First-principles data

Formula	Symmetry	Method	Remark	Direction-averaged hole mass m_h (harmonic mean) [mₑ]
HfZr3O8	P-42m	DFT (r2SCAN)	doubtful	1.582